Calculated properties

PBEsol on r2SCAN geometries predicts that an added Be atom in a-WN (initially placed in the largest voids and relaxed, averaged over sites) (remark: the same calculation in r2SCAN missed its lab check; a learned potential made the glass; the glass settled further at some sites; single hops understate the barrier to diffusion) has a barrier of the easiest single hop of 0.82 eV and a solution energy at the easiest hop's saddle (against bulk Be) of -0.10 eV.

r2SCAN+rVV10 gives the reaction SiHCl3(g) → SiCl3* + H* (dissociative adsorption) at two neighbouring top atoms (bare Si and bare Si) on otherwise H-covered 4H-SiC(0001) (0.98 nm² cell) (remark: not checked against measurements; its electronic state is in doubt) an adsorption energy before reaction (negative if bound) of -0.30 eV and a reaction energy (from the separated reactants to the product) of -2.65 eV.

LDA predicts that charge-compensated Al-doped tetragonal ZrO$_2$ (P42/nmc) with Al on 6.25% of cation sites and vacancies on 1.56% of O sites (zero stress, one Zr$_{30}$Al$_2$O$_{63}$ special quasirandom structure (SQS)) (remark: not checked against measurements) has a shortest edge of the pseudocubic cell of 5.014 Å, a middle edge of the pseudocubic cell of 5.018 Å and a longest edge of the pseudocubic cell of 5.096 Å.

r2SCAN+rVV10 gives a free-standing (100) film of 10 cation layers cut from rutile (P42/mnm) TiO2 (bare) (remark: not checked against measurements) a mean bond length of O bound to 2 cations (at the face with the lower vacuum level) of 1.84 Å, a mean Bader charge of O bound to 2 cations (at the face with the lower vacuum level) of -1.06 e, a mean bond length of O bound to 3 cations (at the face with the lower vacuum level) of 1.99 Å and a mean Bader charge of O bound to 3 cations (at the face with the lower vacuum level) of -1.20 e.

transition-state theory on r2SCAN+rVV10 predicts that the reaction O-SiMe2(NMe2)* + H2O → O-SiMe2(OH)* + HNMe2 (co-reactant's ligand exchange; following O-H* + SiMe2(NMe2)2 → O-SiMe2(NMe2)* + HNMe2; the grafted Si is bonded to one O of the surface) on hydroxylated (-111) surface of monoclinic HfO$_2$, bearing 2.3 terminal and 2.3 bridging OH groups per square nanometre (1.31 nm² surface cell) (remark: this method missed its lab check on barriers; a higher saddle may lie on the way; the barrier may be largely the molecule's release from another site) has a log10 of the rate of crossing the barrier in s⁻¹ (from the gas at 1 Torr, per free site, 300 °C) of -8.6, a log10 of the rate of crossing the barrier in s⁻¹ (from the gas at 1 Torr, per free site, 400 °C) of -7.2, a log10 of the rate constant of crossing the barrier in s⁻¹ (from the adsorbed state, 100 °C) of -19.3, a log10 of the rate constant of crossing the barrier in s⁻¹ (from the adsorbed state, 200 °C) of -12.6, a log10 of the rate constant of crossing the barrier in s⁻¹ (from the adsorbed state, 300 °C) of -8.3 and a log10 of the rate constant of crossing the barrier in s⁻¹ (from the adsorbed state, 400 °C) of -5.2.

PBE0-D3(BJ) predicts that the gas-phase reaction SnCl3(NEtMe) → SnCl2(NEtMe) + Cl has a Sn-Cl distance to the leaving ligand in the reactant of 2.322 Å, a total Wiberg-Mayer bond order to the leaving ligand of 0.79, a relaxed force constant of the bond that breaks of 218 N/m, a Bader charge on the leaving ligand in the reactant of -0.56 e and an electronic dissociation energy to unrelaxed fragments of 356 kJ/mol.

HSE06 gives N-for-S substitution in a freestanding monolayer of GaS (remark: such values missed their lab check) a transition level above valence band (+1/0) of 0.53 eV, a transition level below conduction band (+1/0) of 2.70 eV, a transition level relative to the vacuum level (+1/0) of -6.24 eV, a transition level above valence band (0/-1) of 1.44 eV, a transition level below conduction band (0/-1) of 1.80 eV and a transition level relative to the vacuum level (0/-1) of -5.33 eV.

r2SCAN ΔSCF on r2SCAN+rVV10 geometries gives a C atom (bonded to 3 H and Pt; C-Pt 2.03 Å; one of 2 alike) of intact adsorbed Pt(MeCp)Me3 on p(2×2) asymmetric-dimer reconstruction of clean Si(100) (θ = 0.85 nm⁻²) (remark: not checked against measurements; partly dissociated, with a bond stretched by over 18%; at best metastable, as a reacted form is lower) an initial-state part of the C 1s shift (relative to C bonded to 3 H and Pt in gaseous Pt(MeCp)Me3) of 1.65 eV.